diffusion of the O vacancy along the (100) twin boundary in monoclinic HfO2, in the 0 charge state / PBEsol (remark: the same calculation in r2SCAN missed its lab check; not relaxed in its magnetic state) / E_segr vs the same defect in bulk HfO2 (<0 = bound) 0.03 eV
clean Si(001)-(2×1) surface, band of the Ge-H stretch of GeH bonded to three Si (one mode per cell) at the reacting site after the step NH3(g) → NH2* + H* (at neighbouring atoms of two dimers in one row (bare Ge and bare Ge)), simulation cell of 2.4 nm² / PBEsol (remark: the product may have lower forms) / harmonic frequency ω 2039 1/cm
IGZO [P2/m], Si_Ga-V_Ga associate, cation-ordered structure, total magnetic moment 1 μB for q = -1 and 0 μB for q = -2, metastable configuration at q = -1 / HSE06 (remark: one charge is never the lowest (negative U); such barriers missed their lab check, and real ones can be far lower) / classical thermal barrier for electron capture from the 1D configuration-coordinate model, starting charge state -1 0.05 eV / Marcus barrier height for electron trapping at the defect with charge -1 0.13 eV / E_b (Marcus), hole capture, q = -2 0.04 eV
reaction chd* → cyclo[CH2CHCHCHCHCH]* + H* on Ru(0001) precovered with 7.9 CO per nm², 1.02 nm² cell, chd: 1,3-cyclohexadiene / RPBE//rev-vdW-DF2 / ΔΔE_TS (covered − clean, each vs. gas phase) 2.16 eV
SiH3SiH2 adsorbate on tetragonal WSi2(112) (Si termination) precovered with N(CH3)2 at 4.0 nm⁻², A = 1.24 nm² / rev-vdW-DF2 / shortest Si(adsorbate)–Si(surface) bond length 2.39 Å / longest Si–H bond in the adsorbed species 1.50 Å / silicon–silicon bond length in the adsorbate 2.36 Å
clean (-111) face of ZrO2 in the monoclinic phase, C atom (bonded to 2 H, C and S) of intact adsorbed BuSH, at a coverage of 0.75/nm² / HSE06 ΔSCF on r²SCAN+rVV10 geometries (remark: its lab check passed, but had no case like this; at best metastable, as a reacted form is lower) / E_B(C 1s) (adsorbate-free surface E_vac = 0, calibrated to one experimental line) 290.77 eV
rutile TiO2 [P42/mnm], W on Ti's site, charge 0, spin 1, about Cs symmetry, nucleus: W with 6 O at 1.87 to 1.99 Å, part of the defect, 3.61 Å from the atom with the most spin / PBEsol on HSE06 geometries / integrated spin magnetization in the atom's Voronoi volume 0.410 electrons
N on C's site with added H near the interface of nitrided SiO2 on the polar faces of 4H-SiC, d = 1.4 Å into 4H-SiC, interface 1, 4H-SiC (0001) (Si face)/nitrided SiO2 / HSE06 (remark: one site in one model; its depth differs with its charge; not checked against measurements) / passivation energy (negative if exothermic) relative to molecular H2, for E_F at the 4H-SiC mid-gap 0.63 eV
nitrogen substituting for oxygen near the interface of amorphous HfO2 on amorphous InGa3Zn2O8, at a depth of 1.5 Å in amorphous InGa3Zn2O8 from interface 1, with 2 Ga and 1 Hf nearest neighbors / TASK (remark: one site in one model; includes a wider rearrangement of the stack; not converged with the cell's size; an unsure charge correction; the same calculation in HSE06 missed its lab check) / U_eff = E(q+1) + E(q−1) − 2E(q) at q = +1 1.24 eV
first transition state in the aqueous cleavage of the Si-O bond of Si(OH)3-OC2H5 (a cluster model of deposited SiO2) by H3PO4, 3 further explicit waters, etchant at 1 mol/L, associative path; at this point: Si-O forms and H transfer / B3LYP-D4/C-PCM / Si(central)–O(leaving) bond length 1.736 Å / imaginary frequency magnitude 649 1/cm / internuclear distance of the nascent Si–O bond 1.883 Å / forming bond–leaving group bond angle 86 degrees
C adatom on Mo(100) / transition-state theory on r²SCAN+rVV10 with PBEsol's prefactor (remark: this method missed its lab check on barriers; probably depends on the cell's size; the slab's magnetism may be an artefact) / hopping rate per path in the second easiest direction at 25 °C 8.9e-18 s⁻¹ / hopping rate per path in the second easiest direction at 100 °C 1e-11 s⁻¹ / hopping rate per path in the second easiest direction at 250 °C 8.1e-05 s⁻¹ / hopping rate per path in the second easiest direction at 400 °C 0.55 s⁻¹
amorphous In-Ga-Zn oxide (In:Ga:Zn = 4:1:1), In atom (bonded to 5 O; to 6 O without the defect; 2.55 Å from the defect) at an O vacancy (charge +2; the missing O was bonded to 3 In and 2 Zn; nearest metals In at 2.3 Å, Zn at 2.5 Å, In at 2.5 Å, Zn at 2.5 Å and In at 2.6 Å) / LAK on r²SCAN geometries (remark: such values missed their lab check, which had only other elements; a learned potential made the glass; includes a lasting rearrangement of the glass) / ¹¹⁵In nuclear quadrupole coupling constant (C_Q) 213 MHz
a-GaZnO (Ga:Zn = 5:1), O atom (bonded to 3 Ga at 1.88 to 1.89 Å) (the higher in coupling of 2 such), undefected host, quenched structure no. 6 / HSE06 on r²SCAN geometries (remark: such values missed their lab check; a learned potential made the glass) / ¹⁷O NMR quadrupolar coupling parameter C_Q 6.01 MHz
wurtzite gallium nitride, Sn_Ga-V_N associate, charge +1, spin 1/2, about C1 symmetry, nucleus: Sn with 3 N at 2.10 to 2.13 Å, part of the defect, 3.04 Å from the atom with the most spin / DD-PBE0 on HSE06 geometries / integrated spin magnetization in the atom's Voronoi volume 0.124 electrons
reaction Al(CH3CH(CH2)CH3)2(Cp)* → Al(CH3CH(CH2)CH3)(Cp)* + CH3CH(CH2)CH3* on Al/Cu-terminated η2-CuAl(001) (axes b < c < a) / r²SCAN+rVV10//rev-vdW-DF2 (remark: the same calculation in rev-vdW-DF2 missed its lab check) / transition-state energy relative to the gas-phase reactant -1.73 eV
amorphous SiO2 with 4.1 OH per nm², Br atom (in a molecule with no bond to the surface; bonded to Ti; one of 4 alike) of intact adsorbed TiBr4, coverage 0.69 per nm² / PBEsol ΔSCF on r²SCAN+rVV10 geometries (remark: its lab check passed, but had no case like this; one small patch, and a learned potential made the glass; the surface is metastable, as it has a lower form) / E_B(Br 3d5/2) (adsorbate-free surface E_vac = 0, calibrated to one experimental line) 75.26 eV